DFT results

Formula  Symmetry  Case  Theory  Remark  Result
CaCo4In6  I-42m  -  SevenNet-l3i5 (machine-learned potential)  -  formation energy -0.1 eV per atom
In5Ga2P6As  R3m  neutral vacancy on the In sublattice (site 1 of 5), 42-atom cell  DFT-HSE06  doubtful: the run may have ended in a false, metastable or unconverged electronic or spin state  calculated gap between filled and empty levels 0.000 eV; net spin moment of the cell 0.000 μB; largest spin moment on one atom 0.175 μB
LiTl2SbCl6  C2/m  Ge-on-Sb substitution, 1 in 4  MACE-MPA-0 (machine-learned potential)  -  substitution energy 0.4 eV
Ti2ZrMoTe8  -  neutral vacancy on the Ti sublattice in a sheet, 24-atom cell  DFT-r2SCAN  not the ground state; doubtful  net spin moment of the cell 2.258 μB
TeSe2  -  sheet  DFT-PBEsol  -  ionization energy 5.6 eV
scandium orthotantalate (ScTaO4)  P2/m  -  RS-DDH  -  calculated widest gap near the Fermi level 5.695 eV; calculated gap between filled and empty levels 5.695 eV
HfTiSi4  Pmma  -  DFT-PBEsol  -  density of states within about 0.4 eV of the Fermi level 0.272 states/eV per atom; shear modulus (Hill average) 107.9 GPa; Young's modulus (Hill average) 257.8 GPa; Poisson's ratio (Hill average) 0.194; longitudinal speed of sound in a polycrystal 6.722 km/s; transverse speed of sound in a polycrystal 4.141 km/s
SnSi3  P-4m2  neutral vacancy on the Si sublattice (next to 4 Si), 32-atom cell  DFT (LDA)  -  calculated gap between filled and empty levels 0.000 eV
HfAu5Zn4 (110) surface  P4/mmm  8.8 Å film  DFT-r2SCAN  -  work function 4.6 eV
Ga2AlP2As  P3m1  C substituting for P (site 3 of 4), 1 in 12  SG4  doubtful  substitution energy 2.8 eV
Au3Sn2Sb (110) surface  C2/c  13.1 Å film  DFT-r2SCAN  doubtful  density of states within about 0.2 eV of the Fermi level 0.422 states/eV per atom
phosphorus(V) bromide (PBr5)  Pbcm  neutral vacancy on the P sublattice, 48-atom cell, Br-rich  optB86b-vdW  doubtful: it includes the strain energy of another functional's geometry  formation energy -1.0 eV